First-principles data

- CdZn7S6Se2 in P1: DD-RSH-CAM+SOC computed largest Eg near the Fermi energy 3.291 eV, computed E_LUMO − E_HOMO 3.291 eV
- VNi2Ga in I4/mmm, (100) surface, 5.9 Å film: hybrid DFT (HSE06) (remark: doubtful: it includes the strain energy of another functional's geometry) surface energy σ 2.16 J m-2
- Hf₂Pt₃Se₅Te₅ in Cm, monoclinic, chlorine at the selenium position (Cl_{Se}) (site 1 of 5), site fraction 1/10: DFT (r2SCAN) mean density of states in a window of roughly ±0.4 eV centred on EF 0.199 states/eV per atom
- Al₂CuO₄ spinel, neutral missing copper atom (v_{Cu}), simulation box of 28 atoms: DFT (r2SCAN) (remark: doubtful: the run may have ended in a false, metastable or unconverged electronic or spin state) mean density of states in a window of roughly ±0.4 eV centred on EF 0.420 states/eV per atom, degree of spin polarisation around EF -56.73 %, total magnetic moment per cell 4.212 Bohr magnetons, maximum site-projected spin moment 0.828 Bohr magnetons
- Ni₄Ta₃ in I4/mmm, tetragonal, (100) surface, 6.3 Å thick film: SOGGA mean density of states in a window of roughly ±0.2 eV centred on EF 1.043 states/eV per atom
- Al₂BIr₆, (111) surface slab, approximately 9 Å thick, indexed in the ordered unit cell, with Ga on the outermost Al sites: hybrid DFT (HSE06) mean density of states in a window of roughly ±0.2 eV centred on EF 0.531 states/eV per atom
- Cd4Hg3S5Se2 in Cm, P substituting for S (site 4 of 5), 1 in 15: DFT (PBEsol) energy of substitution 1.46 eV
- MnNbO₆Zn₂ in P1, triclinic: hybrid DFT (HSE06) computed electronic band gap 2.61 eV
- Al₂AsBiGe₂Sr₄ in Pm, monoclinic: DFT (PBEsol) V/N 30.4 Å^3/atom
- CaHfO₈Sr₅ in Immm, orthorhombic: MACE-MPA-0 (machine-learned potential) E_form -3.09 eV/atom
- In₂Pd₂Zn in P4/mbm, tetragonal, (100) surface, 10.3 Å thick film: optPBE-vdW work function Φ 4.59 eV
- PbTe₂ in Pa3̄, cubic, (001) surface, 15.3 Å thick film: hybrid DFT (HSE06) computed minimum direct band gap 1.134 eV
- Ca₂Ni₁₂P₇ in P6̄, hexagonal: DFT (PBEsol) (remark: doubtful: the average over energy may be far from the value at the Fermi level itself, and can even change the other way) mean density of states in a window of roughly ±0.4 eV centred on EF 0.546 states/eV per atom
- As₂MoNb₁₁P₁₄Ta₄ in Imm2, orthorhombic: LAK computed E_LUMO − E_HOMO 0.000 eV
- K3Rb2AuO2Te in P-4m2: DFT (PBEsol) me* 0.93 m_e
- InO₄V-V, nickel at the vanadium position (Ni_{V}), site fraction 1/4: DFT (PBEsol) total magnetic moment per cell 1 Bohr magnetons, maximum site-projected spin moment 0.249 Bohr magnetons
- Np2Rh2In in P4/mbm: HISS mean density of states in a window of roughly ±0.2 eV centred on EF 0.407 states/eV per atom, degree of spin polarisation around EF 0.48 %, maximum site-projected spin moment 3.131 Bohr magnetons
- Te in P2₁2₁2₁, orthorhombic, (010) surface, 17.0 Å thick film: DFT (PBEsol) EA 4.37 eV [expt.: Te (hexagonal, P3121): electron affinity = 4.44 eV]
- Ir₂Rh in P3̄m1, trigonal, (0001) surface, 6.6 Å thick film: r2SCAN+SOC surface energy σ 2.40 J m-2
- CaCu₂P₂ in I4/mmm, tetragonal, chlorine at the phosphorus position (Cl_{P}), site fraction 1/18: DFT (PBEsol) energy of substitution 0.19 eV
- Hf₄Ru₅Zn in P4/mmm, tetragonal, neutral ruthenium antisite on the zinc site (Ru_{Zn}), simulation box of 40 atoms: DFT (PBEsol) mean density of states in a window of roughly ±0.4 eV centred on EF 0.410 states/eV per atom
- MnAlB in P2/m: hybrid DFT (HSE06) mean density of states in a window of roughly ±0.4 eV centred on EF 0.128 states/eV per atom
- KNCO in R3m, (11-20) surface, 6.2 Å film: r2SCAN+rVV10 IP 5.58 eV
- Pb₃SSeTe in C2/m, monoclinic: HISS computed minimum direct band gap 0.887 eV